Computed values

KCN5O2 (Cc), -1% biaxial strain in the (001) plane
functional: HSE06
calculated min. direct gap: 4.354 eV
strain energy: 0.443 meV atom⁻¹
mean in-plane stress (negative in compression): -0.214 GPa

C4H11NO2 (P2_1/c), at 3 GPa
functional: r2SCAN+D3(BJ)
calculated min. direct gap: 6.126 eV